{"compound": "Ni₂Fe₃TiP₆O₂₄", "space_group": "#146", "method": "r2SCAN+U", "electrons per atom (filled shells, Ni 3d)": 8.2, "band centre from the Fermi level (filled shells, Ni 3d) [eV]": -2.84, "electrons per atom (filled shells, Fe 3d)": 5.6, "band centre from the Fermi level (filled shells, Fe 3d) [eV]": -5.72, "electrons per atom (filled shells, Ti 3d)": 1.9, "band centre from the Fermi level (filled shells, Ti 3d) [eV]": -4.13}
{"compound": "Pd8SnTe2", "space_group": "Cm", "method": "DFT (r2SCAN)", "electrons per atom (filled shells, Te 5s)": 1.7, "band centre from the Fermi level (filled shells, Te 5s) [eV]": -12.89, "electrons per atom (filled shells, Te 5p)": 4.0, "band centre from the Fermi level (filled shells, Te 5p) [eV]": -5.16}
{"compound": "CoAcRbO₄", "space_group": "#11", "method": "r2SCAN+U", "electrons per atom (filled shells, Ac 5f)": 0.4, "band centre from the valence band top (filled shells, Ac 5f) [eV]": -1.91, "electrons per atom (filled shells, O 2p)": 4.9, "band centre from the valence band top (filled shells, O 2p) [eV]": -1.85}
{"compound": "Ti₃CTe₃", "space_group": "#11", "method": "r2SCAN+rVV10", "electrons per atom (filled shells, Te 5p)": 4.4, "band centre from the Fermi level (filled shells, Te 5p) [eV]": -3.08}
{"compound": "Sc2Co3Ga4", "space_group": "Fmmm", "method": "DFT (r2SCAN)", "electrons per atom (filled shells, Sc 3d)": 1.9, "band centre from the Fermi level (filled shells, Sc 3d) [eV]": -2.15, "electrons per atom (filled shells, Co 3d)": 7.8, "band centre from the Fermi level (filled shells, Co 3d) [eV]": -2.66, "electrons per atom (filled shells, Ga 4s)": 1.1, "band centre from the Fermi level (filled shells, Ga 4s) [eV]": -6.81}
{"compound": "CsRbCu2F8", "space_group": "I-4", "method": "DFT (r2SCAN)", "electrons per atom (filled shells, Cs 5p)": 6.0, "band centre from the valence band top (filled shells, Cs 5p) [eV]": -4.45, "electrons per atom (filled shells, Rb 4p)": 6.0, "band centre from the valence band top (filled shells, Rb 4p) [eV]": -7.11, "electrons per atom (filled shells, Cu 3d)": 8.8, "band centre from the valence band top (filled shells, Cu 3d) [eV]": -2.05}
{"compound": "AlBr₃", "space_group": "#14", "method": "r2SCAN+rVV10", "electrons per atom (filled shells, Al 3p)": 1.5, "electrons per atom (filled shells, Br 4p)": 5.3, "band centre from the valence band top (filled shells, Br 4p) [eV]": -1.66}
{"compound": "Al₂Cu₄Pa", "space_group": "#139", "method": "DFT (r2SCAN)", "electrons per atom (filled shells, Pa 6d)": 3.7, "band centre from the Fermi level (filled shells, Pa 6d) [eV]": -3.44, "electrons per atom (filled shells, Pa 5f)": 1.7, "band centre from the Fermi level (filled shells, Pa 5f) [eV]": -1.63, "electrons per atom (filled shells, Cu 3d)": 9.6, "band centre from the Fermi level (filled shells, Cu 3d) [eV]": -4.02}
{"compound": "Mn₄Be₃Si₃O₁₂Se", "space_group": "#218", "method": "r2SCAN+U", "electrons per atom (filled shells, Mn 3d)": 5.2, "band centre from the valence band top (filled shells, Mn 3d) [eV]": -2.18, "electrons per atom (filled shells, Si 3p)": 0.9, "band centre from the valence band top (filled shells, Si 3p) [eV]": -5.19, "electrons per atom (filled shells, O 2p)": 5.2, "band centre from the valence band top (filled shells, O 2p) [eV]": -3.74}
{"compound": "Ni₅LaP₃", "space_group": "#63", "method": "DFT (r2SCAN)", "electrons per atom (filled shells, P 3p)": 3.8, "band centre from the Fermi level (filled shells, P 3p) [eV]": -5.12}
{"compound": "LiGaC₂O₆", "space_group": "#148", "method": "DFT (r2SCAN)", "electrons per atom (filled shells, O 2p)": 4.8, "band centre from the valence band top (filled shells, O 2p) [eV]": -3.17}
{"compound": "In₂Zn₉Ca", "space_group": "#166", "method": "DFT (r2SCAN)", "electrons per atom (filled shells, Zn 3d)": 10, "band centre from the Fermi level (filled shells, Zn 3d) [eV]": -8.02, "electrons per atom (filled shells, In 5s)": 1.6, "band centre from the Fermi level (filled shells, In 5s) [eV]": -5.43, "electrons per atom (filled shells, In 5p)": 3.0, "band centre from the Fermi level (filled shells, In 5p) [eV]": -3.71}
{"compound": "PaK₅S₅", "space_group": "#12", "method": "r2SCAN+rVV10", "electrons per atom (filled shells, K 3p)": 6.0, "band centre from the valence band top (filled shells, K 3p) [eV]": -12.83, "electrons per atom (filled shells, Pa 6d)": 2.7, "electrons per atom (filled shells, Pa 5f)": 1.7, "band centre from the valence band top (filled shells, Pa 5f) [eV]": -0.69, "electrons per atom (filled shells, S 3p)": 4.9}
{"compound": "ordered Rb₁.₅K₀.₅TlF₃", "space_group": "#12", "method": "DFT (r2SCAN)", "electrons per atom (filled shells, Rb 4p)": 5.9, "band centre from the valence band top (filled shells, Rb 4p) [eV]": -8.82, "electrons per atom (filled shells, K 3p)": 6.0, "band centre from the valence band top (filled shells, K 3p) [eV]": -11.34, "electrons per atom (filled shells, Tl 6s)": 1.8, "band centre from the valence band top (filled shells, Tl 6s) [eV]": -2.64}
{"compound": "C7H13Cl2N3OPt", "space_group": "P-1", "method": "r2SCAN+rVV10", "electrons per atom (filled shells, C 2p)": 2.7, "band centre from the valence band top (filled shells, C 2p) [eV]": -5.25, "electrons per atom (filled shells, O 2p)": 5.0, "band centre from the valence band top (filled shells, O 2p) [eV]": -4.10, "electrons per atom (filled shells, Cl 3p)": 5.6, "band centre from the valence band top (filled shells, Cl 3p) [eV]": -1.59}
{"compound": "Ga₃Ti₄Hf₂C₃", "space_group": "#15", "method": "DFT (r2SCAN)", "electrons per atom (filled shells, Hf 5d)": 2.9, "electrons per atom (filled shells, Ti 3d)": 2.8, "band centre from the Fermi level (filled shells, Ti 3d) [eV]": -2.39, "electrons per atom (filled shells, Ga 4s)": 1.1, "band centre from the Fermi level (filled shells, Ga 4s) [eV]": -6.37, "electrons per atom (filled shells, Ga 4p)": 2.4}
{"compound": "AmNaCs₂F₆", "space_group": "#225", "method": "DFT (r2SCAN)", "electrons per atom (filled shells, Cs 5p)": 5.9, "band centre from the valence band top (filled shells, Cs 5p) [eV]": -8.40, "electrons per atom (filled shells, Am 6d)": 1.0, "band centre from the valence band top (filled shells, Am 6d) [eV]": -5.54, "electrons per atom (filled shells, Am 5f)": 6.2, "band centre from the valence band top (filled shells, Am 5f) [eV]": -0.51}
{"compound": "C₈H₁₀CoN₄O₆S₂", "space_group": "#2", "method": "r2SCAN+rVV10", "electrons per atom (filled shells, N 2p)": 3.2, "band centre from the valence band top (filled shells, N 2p) [eV]": -6.45, "electrons per atom (filled shells, H 1s)": 0.4, "band centre from the valence band top (filled shells, H 1s) [eV]": -8.04, "electrons per atom (filled shells, S 3p)": 4.4, "band centre from the valence band top (filled shells, S 3p) [eV]": -2.23}
{"compound": "GaNi₂", "space_group": "#164", "method": "DFT (r2SCAN)", "electrons per atom (filled shells, Ni 3d)": 8.9, "band centre from the Fermi level (filled shells, Ni 3d) [eV]": -1.88, "electrons per atom (filled shells, Ga 4s)": 1.2, "band centre from the Fermi level (filled shells, Ga 4s) [eV]": -7.57, "electrons per atom (filled shells, Ga 4p)": 2.5, "band centre from the Fermi level (filled shells, Ga 4p) [eV]": -4.25}
{"compound": "Sn₃Eu₂O₈", "space_group": "#12", "method": "DFT (r2SCAN)", "electrons per atom (filled shells, Sn 5p)": 0.9, "band centre from the Fermi level (filled shells, Sn 5p) [eV]": -7.09, "electrons per atom (filled shells, O 2p)": 5.0, "band centre from the Fermi level (filled shells, O 2p) [eV]": -5.66}
{"compound": "NH₄InI₄", "space_group": "#88", "method": "r2SCAN+rVV10", "electrons per atom (filled shells, In 5p)": 1.6, "band centre from the valence band top (filled shells, In 5p) [eV]": -4.71, "electrons per atom (filled shells, I 5p)": 5.3, "band centre from the valence band top (filled shells, I 5p) [eV]": -1.20}
{"compound": "PtPd₂Sb", "space_group": "#123", "method": "DFT (r2SCAN)", "electrons per atom (filled shells, Sb 5p)": 3.1, "band centre from the Fermi level (filled shells, Sb 5p) [eV]": -5.39}
{"compound": "CrLaF₇", "space_group": "#14", "method": "r2SCAN+U", "electrons per atom (filled shells, La 5d)": 0.8, "band centre from the valence band top (filled shells, La 5d) [eV]": -3.29, "electrons per atom (filled shells, La 4f)": 0.2, "band centre from the valence band top (filled shells, La 4f) [eV]": -2.49, "electrons per atom (filled shells, Cr 3d)": 3.6, "band centre from the valence band top (filled shells, Cr 3d) [eV]": -3.28}
{"compound": "KEuAg2Te4", "space_group": "P4mm", "method": "r2SCAN+rVV10", "electrons per atom (filled shells, K 3p)": 6.0, "band centre from the Fermi level (filled shells, K 3p) [eV]": -14.22, "electrons per atom (filled shells, Ag 4d)": 9.9, "band centre from the Fermi level (filled shells, Ag 4d) [eV]": -4.34, "electrons per atom (filled shells, Eu 5d)": 1.7, "electrons per atom (filled shells, Eu 4f)": 6.8}
{"compound": "SnInPd₄Sr₂", "space_group": "#164", "method": "DFT (r2SCAN)", "electrons per atom (filled shells, Pd 4d)": 9.5, "band centre from the Fermi level (filled shells, Pd 4d) [eV]": -2.91, "electrons per atom (filled shells, In 5s)": 1.3, "band centre from the Fermi level (filled shells, In 5s) [eV]": -5.88, "electrons per atom (filled shells, In 5p)": 2.3, "band centre from the Fermi level (filled shells, In 5p) [eV]": -2.54}
{"compound": "Sn₄Rh₃MnLa₂", "space_group": "#115", "method": "DFT (r2SCAN)", "electrons per atom (filled shells, La 5d)": 2.1, "band centre from the Fermi level (filled shells, La 5d) [eV]": -2.16, "electrons per atom (filled shells, La 4f)": 0.2, "band centre from the Fermi level (filled shells, La 4f) [eV]": -1.51, "electrons per atom (filled shells, Mn 3d)": 5.5, "band centre from the Fermi level (filled shells, Mn 3d) [eV]": -3.31}
{"compound": "Y4Ga2O9", "space_group": "P21/c", "method": "DFT (r2SCAN)", "electrons per atom (filled shells, Y 4d)": 1.1, "band centre from the valence band top (filled shells, Y 4d) [eV]": -2.14, "electrons per atom (filled shells, Ga 4s)": 0.5, "band centre from the valence band top (filled shells, Ga 4s) [eV]": -5.07, "electrons per atom (filled shells, Ga 4p)": 0.8, "band centre from the valence band top (filled shells, Ga 4p) [eV]": -2.92}
{"compound": "AlHfCo₂", "space_group": "#225", "method": "DFT (r2SCAN)", "electrons per atom (filled shells, Co 3d)": 7.9, "band centre from the Fermi level (filled shells, Co 3d) [eV]": -2.27, "electrons per atom (filled shells, Hf 5d)": 3.3, "band centre from the Fermi level (filled shells, Hf 5d) [eV]": -2.90, "electrons per atom (filled shells, Al 3p)": 2.5, "band centre from the Fermi level (filled shells, Al 3p) [eV]": -3.42}
{"compound": "TaMnPt2", "space_group": "P4/mmm", "method": "DFT (r2SCAN)", "electrons per atom (filled shells, Ta 5d)": 4.0, "band centre from the Fermi level (filled shells, Ta 5d) [eV]": -3.56, "electrons per atom (filled shells, Mn 3d)": 5.7, "band centre from the Fermi level (filled shells, Mn 3d) [eV]": -2.68, "electrons per atom (filled shells, Pt 5d)": 8.9, "band centre from the Fermi level (filled shells, Pt 5d) [eV]": -4.59}
{"compound": "Ir₇Sc₄Si₆", "space_group": "#229", "method": "DFT (r2SCAN)", "electrons per atom (filled shells, Sc 3d)": 1.8, "band centre from the Fermi level (filled shells, Sc 3d) [eV]": -2.92, "electrons per atom (filled shells, Ir 5d)": 8.1, "band centre from the Fermi level (filled shells, Ir 5d) [eV]": -3.24, "electrons per atom (filled shells, Si 3p)": 2.9, "band centre from the Fermi level (filled shells, Si 3p) [eV]": -3.92}
{"compound": "Zn₂SrAs₂", "space_group": "#164", "method": "DFT (r2SCAN)", "electrons per atom (filled shells, Zn 3d)": 10, "band centre from the valence band top (filled shells, Zn 3d) [eV]": -7.35, "electrons per atom (filled shells, As 4s)": 1.8, "band centre from the valence band top (filled shells, As 4s) [eV]": -10.94, "electrons per atom (filled shells, As 4p)": 4.8, "band centre from the valence band top (filled shells, As 4p) [eV]": -2.66}
{"compound": "VCoNiIr", "space_group": "Pmmm", "method": "DFT (r2SCAN)", "electrons per atom (filled shells, Ir 5d)": 8.0, "band centre from the Fermi level (filled shells, Ir 5d) [eV]": -3.99}